## GaIn4AsSb4 (space group #8)
GGA-PBEsol results
ΔEf: -0.10 eV per atom

## Li4MnPd5 (space group #123)
HSE results
remark: not the ground state
ΔEf: -0.58 eV per atom

## CaPd5AlGa (space group Cmcm)
DFT-LDA results
remark: doubtful: it includes the strain energy of another functional's geometry
ΔEf: -0.74 eV per atom

## Zr4Ti2NbBi (space group #38)
r²SCAN results
ΔEf: -0.05 eV per atom

## FeTi2Ga2 (space group P4/mbm)
r²SCAN results
remark: doubtful
ΔEf: -0.35 eV per atom

## Ta4CrC4 (space group #87)
MACE-MPA-0 (machine-learned potential) results
ΔEf: -0.57 eV per atom

## IrAg2CuAl4 (space group P3m1)
SCAN results
remark: doubtful: it includes the strain energy of another functional's geometry
ΔEf: -0.38 eV per atom

## Ca4SiGeO8 (space group Cmmm)
SevenNet-0 (machine-learned potential) results
ΔEf: -2.71 eV per atom

## HfRuNiSi2 (space group #66)
DFT-LDA results
ΔEf: -0.78 eV per atom

## CoIn8 (space group #189)
PET-OMat-S (machine-learned potential) results
ΔEf: 0.06 eV per atom

## CaLaGeSn (space group Amm2)
HSE results
ΔEf: -0.77 eV per atom

## SrSnS3 (space group #63)
PET-MAD-S 1.6 (machine-learned potential) results
ΔEf: -1.28 eV per atom

## Ta2Co2AlAs (space group #122)
HSE results
ΔEf: -0.39 eV per atom

## K2CrSe2 (space group #72)
r²SCAN results
remark: not the ground state
ΔEf: -1.07 eV per atom

## Ga6P4SbAs (space group #21)
rSCAN results
remark: doubtful: it includes the strain energy of another functional's geometry
ΔEf: -0.43 eV per atom

## NiTiO3 (space group #155), R32 order with 88% unlike pairs
GGA-PBEsol results
remark: not the ground state
ΔEf: -2.14 eV per atom
observed: NiTiO3 (R-3): formation enthalpy -287.35 kcal/mol (298 K)

## Rb2SI4 (space group I4/mmm)
r²SCAN results
ΔEf: -1.03 eV per atom

## LaPd2SbAs (space group #129)
r²SCAN+SOC results
ΔEf: -1.02 eV per atom

## ZrFeS2 (space group #51)
r²SCAN results
remark: not the ground state
ΔEf: -1.09 eV per atom

## LaCoAuGa2 (space group #129)
rVV10 results
ΔEf: -0.49 eV per atom

## Ti6Al2O (space group #164)
LAK results
remark: doubtful: it includes the strain energy of another functional's geometry
ΔEf: -0.90 eV per atom

## C10H8As3O6Ta (space group #5)
rVV10 results
ΔEf: -0.27 eV per atom

## scheelite-type CaWO4
DFT-LDA results
remark: doubtful: it includes the strain energy of another functional's geometry
ΔEf: -2.99 eV per atom
observed: formation enthalpy -387 kcal/mol (298 K)

## Cs2CuAsCl6 (space group #225)
GGA-PBEsol results
ΔEf: -1.26 eV per atom

## PbPdBN (space group P4/nmm)
r²SCAN results
ΔEf: -0.09 eV per atom

## In2TeSe (space group #187)
rev-vdW-DF2 results
ΔEf: -0.37 eV per atom

## U2NBiTe2 (space group #115)
r²SCAN results
ΔEf: -0.34 eV per atom

## Sr3CdO4 (space group #221)
r²SCAN results
ΔEf: -2.54 eV per atom

## Be2SnSiPAs3 (space group #1)
N12 results
remark: doubtful: it includes the strain energy of another functional's geometry
ΔEf: -0.17 eV per atom

## In2SeS (space group P2/m)
AM05 results
ΔEf: -0.46 eV per atom

## Ta2WNbSe8 (space group #187)
HSE06+D3(BJ) results
remark: doubtful: it includes the strain energy of another functional's geometry
ΔEf: -0.83 eV per atom

## Y2AuCu (space group Fm-3m)
SCAN+rVV10 results
ΔEf: -0.74 eV per atom